DFT results

Within r2SCAN+rVV10 shifted to the HSE06 gap, In4Te3 (Pnnm, orthorhombic) is found to have a refractive index at 589 nm (along a) of 4.68, a refractive index at 589 nm (along b) of 4.40 and a refractive index at 589 nm (along c) of 4.77.
TaNi6Cu5 (P2/m, monoclinic) was studied in DFT (r2SCAN), where its volume equals 11.4 Å³ per atom.
NaNdCu2F8 (I422, tetragonal) was studied in DFT (r2SCAN), where its volume equals 12.9 Å³ per atom.
Within r2SCAN+rVV10, C10H12Cl2CuN4O2 (P-1) is found to have an elastic constant (C44) of 15.6 GPa, an elastic constant (C55) of 5.6 GPa, an elastic constant (C66) of 6.9 GPa, an elastic constant (C14) of 3.1 GPa, an elastic constant (C15) of 0.0 GPa and an elastic constant (C16) of 0.2 GPa.
Within DFT (r2SCAN), Ba2Mg3Ag2 (C2/m, monoclinic) is found to have a volume of 30.5 Å³ per atom.
Within r2SCAN shifted to the HSE06 gap, Li5AgS3 (C2/c, monoclinic) is found to have a refractive index at long wavelengths of 2.10, an electronic permittivity of 4.39, a refractive index at 589 nm of 2.18, a birefringence at long wavelengths of 0.019, a birefringence at 589 nm of 0.035 and a Abbe number of 18.
Within DFT (r2SCAN), ZnMnN (R3m, rhombohedral) is found to have a resistivity times mean free path along worst axis of 39.3 ×10⁻¹⁶ Ω m².
C24H12N2S2 (P-1, triclinic) was studied in r2SCAN+rVV10, where its mean Bader charge (C) equals 0.04 e, its mean Bader charge (H) equals 0.07 e, its mean Bader charge (N) equals -1.26 e and its mean Bader charge (S) equals 0.34 e.
Within r2SCAN+U, Ra2ScUO6 (Fm-3m) is found to have an electrons per atom (filled shells, Sc 3d) of 1.2, a band centre from the valence band top (filled shells, Sc 3d) of -3.29 eV, an electrons per atom (filled shells, U 6d) of 1.8, a band centre from the valence band top (filled shells, U 6d) of -3.80 eV, an electrons per atom (filled shells, U 5f) of 2.6 and a band centre from the valence band top (filled shells, U 5f) of -1.59 eV.
C30H30Dy2N2O16 (P-1, triclinic) was studied in r2SCAN+rVV10, where its volume equals 9.7 Å³ per atom.
Within DFT (r2SCAN), Mg2AlVO6 (R3, rhombohedral) is found to have a hydrostatic bulk modulus of 167 GPa.
NaLaGa4S8 (Fddd, orthorhombic) was studied in hybrid DFT (HSE06), where its computed band gap equals 3.22 eV.